[r2SCAN meta-GGA] monoclinic manganese copper aluminum boride Mn8CuAl3B8(22-1) (P2/m, No. 10): specific surface energy = 2.08 J m-2
[r2SCAN+rVV10] tetragonal Ta-V-Bi compound Ta2VBi (I4/mcm, No. 140): average volume per atom = 18.6 A^3/atom
[HSE06 hybrid DFT] monoclinic calcium arsenide Ca5As8 (C2/m, No. 12): calculated minimum direct band gap = 1.45 eV
[r2SCAN meta-GGA] orthorhombic Fe-Be compound FeBe3 (Pmmn, No. 59): B0 = 111 GPa